Simulation summary

alpha-quartz O$_{2}$Si, Ir interstitial (Ir$_\text{i}$), μ$_{tot}$(q = +1) = 2 μB, μ$_{tot}$(q = 0) = 1 μB, q = +1 in a metastable atomic configuration by DFT (r2SCAN) (remark: this method missed its lab check) -> (1+/0) defect level above the top of the valence band 3.02 eV, (1+/0) defect level below the bottom of the conduction band 3.59 eV
Al$_{2}$MgO$_{4}$ spinel, Li dopant on a Mg site (Li$_\text{Mg}$) by hybrid DFT (HSE06) (remark: a lower state may be missing; a charge may not be stable; the carriers may be the host's own; the host's gap may be too narrow; not checked against measurements) -> (1+/0) defect level above the top of the valence band 0.03 eV, (1+/0) defect level below the bottom of the conduction band 7.15 eV
InP, Ir dopant on an In site (Ir$_\text{In}$), total spin moment of 0 μB in the +2 charge state and 1 μB in the +1 charge state by DD-r2SCAN -> (2+/1+) defect level above the top of the valence band 0.35 eV, (2+/1+) defect level below the bottom of the conduction band 1.13 eV
4H-CSi, K dopant on a C site (K$_\text{C}$), at the 2b Wyckoff position with 4 Si nearest neighbours, average distance 1.88 Å by DD-RSH-CAM (remark: a lower state may be missing; a charge may not be stable) -> (4+/3+) defect level above the top of the valence band 1.11 eV, (4+/3+) defect level below the bottom of the conduction band 2.23 eV, (3+/2+) defect level above the top of the valence band 1.28 eV, (3+/2+) defect level below the bottom of the conduction band 2.06 eV
alpha-BeO, Cl interstitial (Cl$_\text{i}$) by r2SCAN with HSE06 band edges (remark: a lower state may be missing; the guest may have taken a host atom's site; the host's gap may be too narrow; the carriers probably lie mostly on the host's atoms) -> (1+/1-) defect level above the top of the valence band 4.84 eV, (1+/1-) defect level below the bottom of the conduction band 4.72 eV
Cu substitutional at the Hf site of freestanding single-layer 1T-HfS$_{2}$ by hybrid DFT (HSE06) (remark: such values missed their lab check) -> (1-/2-) defect level above the top of the valence band 1.39 eV, (1-/2-) defect level below the bottom of the conduction band 0.79 eV, ε(-1/-2) vs. vacuum -5.67 eV
orthorhombic ordered Hf$_{0.5}$Zr$_{0.5}$O$_{2}$ in Cmmm, Cr interstitial (Cr$_\text{i}$) by hybrid DFT (HSE06) (remark: a lower state may be missing; less sure for a partly filled d or f shell; the host's gap may be too narrow; this method missed its lab check) -> (4+/3+) defect level above the top of the valence band 0.64 eV, (4+/3+) defect level below the bottom of the conduction band 4.68 eV, (3+/2+) defect level above the top of the valence band 3.60 eV, (3+/2+) defect level below the bottom of the conduction band 1.72 eV, (2+/1+) defect level above the top of the valence band 4.39 eV, (2+/1+) defect level below the bottom of the conduction band 0.93 eV
sapphire (Al$_{2}$O$_{3}$), Pd interstitial (Pd$_\text{i}$) by r2SCAN with HSE06 band edges (remark: a lower state may be missing; the guest may have taken a host atom's site; less sure for a partly filled d or f shell; an unsure finite-size correction; the host's gap may be too narrow) -> (4+/3+) defect level above the top of the valence band 1.79 eV, (4+/3+) defect level below the bottom of the conduction band 6.32 eV, (3+/2+) defect level above the top of the valence band 2.69 eV, (3+/2+) defect level below the bottom of the conduction band 5.42 eV
N_O defect in a-In-Ga-Zn-O with a cation ratio of In:Ga:Zn = 1:3:2, threefold O site in the pristine host, with Ga at 1.85 Å and In at 2.09 and 2.09 Å by DFT (r2SCAN) (remark: a learned potential made the glass; not checked against measurements, and a related check on crystals missed; one site in one model) -> (1+/1-) defect level above the top of the valence band 1.28 eV
Bi_W in free-standing monolayer 2H-WSe$_{2}$ by hybrid DFT (HSE06) (remark: such values missed their lab check) -> (1-/2-) defect level above the top of the valence band 2.08 eV, (1-/2-) defect level below the bottom of the conduction band 0.00 eV, ε(-1/-2) vs. vacuum -3.40 eV
wurtzite CdS in P6$_{3}$mc, Cr interstitial (Cr$_\text{i}$) by r2SCAN+rVV10 with HSE06 band edges (remark: a lower state may be missing; less sure for a partly filled d or f shell) -> (2+/1+) defect level above the top of the valence band 1.18 eV, (2+/1+) defect level below the bottom of the conduction band 1.05 eV
rhombohedral GaInO$_{4}$Zn in R3m, Na dopant on a Ga site (Na$_\text{Ga}$) by r2SCAN with HSE06 band edges + a polaron self-interaction correction (remark: the host's gap may be too narrow; the carriers probably lie mostly on the host's atoms) -> (1-/2-) defect level above the top of the valence band 1.64 eV, (1-/2-) defect level below the bottom of the conduction band 1.39 eV
O at an interstitial site in amorphous In-Ga-Zn oxide (In:Ga:Zn = 2:3:1 at. ratio), at a site where it rests at charge 0 as a peroxide ion, with O bonded to Ga at 1.91 Å, In at 2.13 Å, and O bonded to Zn at 2.05 Å, In at 2.25 Å, In at 2.62 Å by DFT (r2SCAN) (remark: a learned potential made the glass; not checked against measurements, and a related check on crystals missed; one site in one model) -> (0/2-) defect level above the top of the valence band 0.42 eV
B-O$_{5}$Ta$_{2}$, Mo dopant on a Ta site (Mo$_\text{Ta}$) by hybrid DFT (HSE06) (remark: less sure for a partly filled d or f shell; a charge may not be stable; the host's gap is unsure) -> (0/1-) defect level above the top of the valence band 3.43 eV, (0/1-) defect level below the bottom of the conduction band 1.33 eV, (1-/2-) defect level above the top of the valence band 3.65 eV, (1-/2-) defect level below the bottom of the conduction band 1.11 eV
extra Bi atom in organosilicate glass (SiCOH) with CH$_{2}$ as a quarter of its bridges, average of the lowest-energy sites of the cells by HSE06 on r2SCAN geometries (remark: not checked against measurements; the glass is a bond-switching model; inside a band) -> (3+/2+) defect level above the top of the valence band -0.05 eV
vacancy of B beside an adatom of H in free-standing monolayer h-BN by r2SCAN+rVV10 with spin–orbit coupling (remark: an unsure charge correction; such values missed their lab check) -> (1-/2-) defect level above the top of the valence band 5.24 eV, ε(-1/-2) vs. vacuum -0.80 eV
ferroelectric LiNbO$_{3}$ in R3c, Si dopant on an O site (Si$_\text{O}$) by DD-RSH-CAM -> (1-/2-) defect level above the top of the valence band 5.85 eV, (1-/2-) defect level below the bottom of the conduction band 0.44 eV
interstitial S inside the layer of free-standing monolayer GaS by r2SCAN+rVV10 (remark: the same atoms are lower as another defect; such values missed their lab check) -> (1-/2-) defect level above the top of the valence band 3.35 eV, (1-/2-) defect level below the bottom of the conduction band -0.54 eV, ε(-1/-2) vs. vacuum -3.15 eV
an extra La atom in amorphous SiOₓ with x = 1.5, mean over cells' lowest sites by HSE06 on r2SCAN geometries (remark: not checked against measurements; the glass is a bond-switching model) -> (3+/1+) defect level above the top of the valence band 0.76 eV, (1+/0) defect level above the top of the valence band 2.79 eV
OZn, C interstitial (C$_\text{i}$) by r2SCAN with HSE06 band edges (remark: a lower state may be missing; the host's gap may be too narrow) -> (2+/1+) defect level above the top of the valence band 1.48 eV, (2+/1+) defect level below the bottom of the conduction band 1.07 eV
tetragonal BaTiO3 in P4mm, Mg on Ti's site by hybrid DFT (HSE06) (remark: the perfect host is probably unstable at 0 K; the host's gap is unsure) -> (1+/2-) defect level above the top of the valence band 0.48 eV, (1+/2-) defect level below the bottom of the conduction band 2.88 eV
interstitial vanadium inside the layer in free-standing monolayer 2H-MoTe2 by dielectric-dependent range-separated hybrid r2SCAN (remark: such values missed their lab check) -> (1+/0) defect level above the top of the valence band 0.92 eV, (1+/0) defect level below the bottom of the conduction band 0.98 eV, ε(+1/0) vs. vacuum -4.48 eV
Rh replacing one Pd atom in isolated 1L pentagonal PdSe$_{2}$ by hybrid DFT (HSE06) (remark: such values missed their lab check) -> (0/1-) defect level above the top of the valence band 1.56 eV, (0/1-) defect level below the bottom of the conduction band 0.65 eV, ε(0/-1) vs. vacuum -4.42 eV
an adatom of Se on free-standing monolayer 1T-ZrSe2 by dielectric-dependent range-separated hybrid r2SCAN (remark: one charge is never the lowest in HSE06 (negative U); such values missed their lab check) -> (0/1-) defect level above the top of the valence band 1.93 eV, (0/1-) defect level below the bottom of the conduction band -0.11 eV, ε(0/-1) vs. vacuum -4.57 eV, (1-/2-) defect level above the top of the valence band 1.08 eV, (1-/2-) defect level below the bottom of the conduction band 0.74 eV, ε(-1/-2) vs. vacuum -5.41 eV